{"compound": "Pb7SnS8", "space_group": "I4/mmm", "system": "Ag-for-Pb substitution (Ag(Pb)) (site 1 of 2), on 1 of 14 sublattice sites", "method": "PBEsol", "remark": "doubtful", "energy of substitution [eV]": 1.40}
{"compound": "BaPdZnAl", "space_group": "R3m", "system": "(11-20) surface, 10.9 Å thin film", "method": "WC", "density of states N(E) averaged over approximately EF ± 0.2 eV [states/eV per atom]": 0.696}
{"compound": "Sr2Au4InGa3", "space_group": "P-4m2", "system": "neutral Au vacancy (site 1 of 3), 30-atom cell, from the pure elements", "method": "HSE06", "remark": "doubtful: it includes the strain energy of another functional's geometry", "ΔEf [eV]": 1.13}
{"compound": "ScAl4N5", "space_group": "I-4m2", "system": "Er substituting for Sc, 1 in 5", "method": "r2SCAN", "net spin magnetic moment per cell [Bohr magnetons]": 3, "largest atomic spin magnetic moment [Bohr magnetons]": 2.938}
{"compound": "SrMg5Te2Se4", "space_group": "C2", "method": "PET-OMAD-S+D3(BJ) (machine-learned potential)", "transverse sound velocity vt of the polycrystalline aggregate [km/s]": 2.742, "Debye temperature derived from elastic moduli [K]": 320.5}
{"compound": "Zr5Ga4", "space_group": "P63/mcm", "system": "Na substituting for Zr (14-fold site), 1 in 20", "method": "r²SCAN+SOC", "energy of substitution [eV]": 1.99}
{"compound": "MgWRh2", "space_group": "P4/mmm", "method": "HISS", "calculated VBM–CBM gap [eV]": 0.00}
{"compound": "Mg3Sc9O2", "space_group": "P-3m1", "system": "Cd substituting for Mg (site 2 of 2), 1 in 6", "method": "r2SCAN", "density of states N(E) averaged over approximately EF ± 0.4 eV [states/eV per atom]": 0.863}